MgBe3P2N6 (space group P1) by DFT-PBEsol (remark: doubtful) → electron band mass 0.60 m_0
CaCu2SiS4 (space group I-42m, no. 121) by optB88-vdW → electron band mass 0.23 m_0
Na2HgBr3Cl (space group Amm2, no. 38) by DFT-PBEsol → electron band mass 0.42 m_0
InAlB2N4 (space group Pm, no. 6) by DFT-r2SCAN → electron band mass 0.37 m_0
LuFClI (space group R3m, no. 160) by SG4 → electron band mass 0.68 m_0
MgLa2SiO6 (space group I4/m) by DFT-PBEsol → electron band mass 0.59 m_0
BeZnS2 (space group Cm, no. 8) by r2SCAN+D3(BJ)-ATM → electron band mass 0.40 m_0
CsRbZn2I6 (space group Cm, no. 8) by DFT-r2SCAN → electron band mass 0.37 m_0
MgLa2ZrO6 (space group R3) by DFT-r2SCAN (remark: doubtful) → electron band mass 2.19 m_0
RaBi2O6 (space group P-31m, no. 162) by DFT-PBEsol → electron band mass 0.38 m_0
KCaScF6 (space group P-6) by DFT-PBEsol (remark: doubtful) → electron band mass 7.07 m_0
YInS3 (space group Cmc21) by rVV10 → electron band mass 0.33 m_0